Calculated properties

HSE06 hybrid DFT gives Mo replacing Cd (Mo_Cd) in cadmoselite (CdSe) (remark: spin-orbit coupling matters here, and is left out; less sure for a partly filled d or f shell) a (2+/1+) CTL above the VBM of 0.86 eV, a (2+/1+) CTL below the CBM of 0.72 eV, a (1+/0) CTL above the VBM of 1.45 eV and a donor ionization energy (1+/0) of 0.14 eV. HSE06 hybrid DFT predicts that interstitial B in alpha-quartz GeO2 (P3121) (remark: a lower state may be missing; not converged with the cell's size; the host's gap may be too narrow; this method missed its lab check) has a (3+/1+) CTL above the VBM of 2.20 eV, a (3+/1+) CTL below the CBM of 3.64 eV, a (1+/1-) CTL above the VBM of 5.12 eV and a (1+/1-) CTL below the CBM of 0.72 eV. HSE06 hybrid DFT predicts that Mo replacing Ti (Mo_Ti) in rutile (TiO2) (remark: less sure for a partly filled d or f shell; a charge may not be stable; the host's gap is unsure) has a (1+/0) CTL above the VBM of 2.54 eV, a donor ionization energy (1+/0) of 0.87 eV, an acceptor ionization energy (0/1-) of 2.78 eV and a (0/1-) CTL below the CBM of 0.62 eV. r2SCAN meta-GGA gives Li dissolved interstitially in a-SiCN:H with 21% H (mean over cells' lowest sites) (remark: not checked against measurements; the glass is a bond-switching model; the guest binds to a flaw of the glass in some cells; charge or spin leaves the guest in some cells) a (1+/0) CTL above the VBM of 1.54 eV. r2SCAN with HSE06 band edges predicts that a Ta interstitial (Ta_i) in 4H-SiC (P6_3mc) (remark: a lower state may be missing; spin-orbit coupling matters here, and is left out; less sure for a partly filled d or f shell; an unsure finite-size correction; the host's gap may be too narrow) has a (4+/3+) CTL above the VBM of 0.36 eV, a (4+/3+) CTL below the CBM of 2.77 eV, a (3+/2+) CTL above the VBM of 1.14 eV and a (3+/2+) CTL below the CBM of 1.99 eV. r2SCAN+rVV10 + spin-orbit coupling gives chlorine ad-atom on a single freestanding sheet of 2H-phase MoSe2 (remark: such values missed their lab check) a (1+/0) CTL above the VBM of -0.10 eV, a donor ionization energy (1+/0) of 1.56 eV, a (+1/0) transition level referenced to vacuum of -5.58 eV, an acceptor ionization energy (0/1-) of 0.64 eV, a (0/1-) CTL below the CBM of 0.82 eV and a (0/-1) transition level referenced to vacuum of -4.84 eV. HSE06 + a hydrogenic model with r2SCAN's band mass predicts that interstitial K in zinc-blende AlAs (F-43m) (remark: a lower state may be missing; this method missed its lab check) has a (1+/0) CTL above the VBM of 2.05 eV and a donor ionization energy (1+/0) of 0.04 eV. DD-RSH-CAM gives interstitial B in HfZrO4 (P-1) (an ordered alloy) (remark: a lower state may be missing; a charge may not be stable; this method missed its lab check) a (1+/0) CTL above the VBM of 5.55 eV, a donor ionization energy (1+/0) of 0.97 eV, an acceptor ionization energy (0/1-) of 5.64 eV and a (0/1-) CTL below the CBM of 0.88 eV. DD-PBE0 on r2SCAN geometries predicts that Co interstitial in a-Al2O3 (mean over cells' lowest sites) (remark: not checked against measurements; a learned potential made the glass) has a (2+/1+) CTL above the VBM of 5.04 eV and a (1+/1-) CTL above the VBM of 5.72 eV. DD-RSH-CAM gives Cr replacing Bi (Cr_Bi) in rhombohedral Bi2Te3 (remark: spin-orbit coupling matters here, and is left out; less sure for a partly filled d or f shell; this method missed its lab check) an acceptor ionization energy (0/1-) of 0.15 eV and a (0/1-) CTL below the CBM of 0.55 eV. DD-RSH-CAM predicts that a Ta interstitial (Ta_i) in cubic SrTiO3 (Pm-3m) (remark: a lower state may be missing; spin-orbit coupling matters here, and is left out; less sure for a partly filled d or f shell; an unsure finite-size correction; a charge may not be stable; this method missed its lab check) has a (5+/4+) CTL above the VBM of 3.84 eV and a (5+/4+) CTL below the CBM of 0.42 eV. r2SCAN meta-GGA gives nitrogen substituting for oxygen in amorphous indium gallium zinc oxide (In:Ga:Zn = 5:1:6) (at an O site originally bonded to Zn at 1.94 Å, Zn at 1.97 Å, Zn at 2.03 Å, In at 2.10 Å) (remark: a learned potential made the glass; not checked against measurements, and a related check on crystals missed; one site in one model; in a larger cell the conduction band may take its electrons) a (1+/1-) CTL above the VBM of 0.82 eV. r2SCAN meta-GGA gives a-In-Ga-Zn-O (In:Ga:Zn = 1:3:2) containing an O_i defect (at a site where it rests at charge 0 as a peroxide ion, with O bonded to Ga at 1.88 Å, Zn at 2.08 Å, and O bonded to Ga at 1.84 Å) (remark: a learned potential made the glass; not checked against measurements, and a related check on crystals missed; one site in one model) a (0/2-) CTL above the VBM of 0.52 eV. HSE06 hybrid DFT predicts that interstitial Hf in monoclinic HfO2 (P21/c) (net spin 1 μB at charge +1 and 0 μB at charge 0, in a metastable form at charge 0) has a (1+/0) CTL above the VBM of 4.87 eV and a donor ionization energy (1+/0) of 0.85 eV. r2SCAN meta-GGA gives an O vacancy (V_O) in α-Al2O3 (net spin 1 μB at charge -1 and 0 μB at charge -2) (remark: one charge is never the lowest (negative U); one charge would lose its carrier to a band; this method missed its lab check) a (1-/2-) CTL above the VBM of 7.17 eV and a (1-/2-) CTL below the CBM of -0.02 eV. HSE06 hybrid DFT gives a-In-Ga-Zn-O (In:Ga:Zn = 2:1:3) containing an O_i defect (at a site where it rests at charge 0 as a peroxide ion, with O bonded to In at 2.09 Å, In at 2.19 Å, and O bonded to In at 2.20 Å, Zn at 2.24 Å) (remark: a learned potential made the glass; not checked against measurements, and a related check on crystals missed; one site in one model) a (0/2-) CTL above the VBM of 1.34 eV.